Calculated properties

alpha-V2O5 (space group Pmmn), As substituting for O (2-fold site), 1 in 20 | vdW-DF-C09 (remark: doubtful: it includes the strain energy of another functional's geometry) | substitution energy E_sub 4.03 eV
KAlSe2 (space group C2/c) | HSE06 | calculated E_gap 3.73 eV
Al2B4N5P (space group R3), sheet, 1 layer | PBEsol+D3 (remark: doubtful) | ionization energy 5.41 eV
Ba3In2Bi2Sb2 (space group Cm) | HSE06 | DOS within ~0.4 eV of EF 0.133 states/eV per atom
Rb2MgZn2Se4 (space group C2/m) | r2SCAN+rVV10 | formation energy from the elements -1.20 eV/atom
Mn4FePtNi4 (space group P4mm) | PBEsol | magnetic moment per atom 1.95 μB/atom
Rb2MoO2S2(001) surface (space group C2/c), film thickness 12.7 Å | r2SCAN+SOC | electron affinity 3.32 eV
PbCrO4 (lead chromate) (space group I41/a) | WC (remark: doubtful: it includes the strain energy of another functional's geometry) | formation energy from the elements -1.71 eV/atom [measured: PbCrO4 (P21/c): formation enthalpy = -225.2 kcal/mol (single crystal, 298 K)]
Ba2UMnO6 (space group Fm-3m) | optB88-vdW+U | largest local magnetic moment (spin contribution) 4.140 μB
MgCdGa7 (space group Imm2) | r2SCAN | formation energy from the elements 0.07 eV/atom
Hf3Pt2Ag3 (space group P-62m) | rev-vdW-DF2 | DOS within ~0.4 eV of EF 0.534 states/eV per atom
ErFe2Si2(100) surface (space group I4/mmm), film thickness 7.8 Å | PBEsol | spin polarisation in the vicinity of the Fermi level -74.51 % | largest local magnetic moment (spin contribution) 2.594 μB
MgHg2S3 (space group Imm2) | PBEsol | formation energy from the elements -0.59 eV/atom
HfSnS4 (space group C2/c) | rVV10 | compression modulus 36 GPa
CaSnBr4 (space group C2/m) | LDA | calculated largest eigenvalue gap in the neighborhood of the Fermi level 2.384 eV | calculated electronic gap between occupied and empty levels 2.384 eV
Mg2ScPd2 (space group P-3m1) | optB88-vdW | DOS within ~0.4 eV of EF 0.559 states/eV per atom